Calculated properties

At the HSE06 on r2SCAN geometries level, an In atom (bonded to 6 O; 3.81 Å from the defect) at an O vacancy holding one H (charge -1; as H on metal; the missing O was bonded to 3 In and 1 Ga; nearest metals In at 2.1 Å, In at 2.3 Å, Ga at 2.4 Å, In at 2.6 Å and Ga at 3.7 Å) in amorphous InGaZnO4 (remark: such values missed their lab check, which had only other elements; a learned potential made the glass; metals trap two of the electrons, and in HSE06 such forms are almost never as stable as charge +1) shows a ¹¹⁵In C_Q of 163 MHz.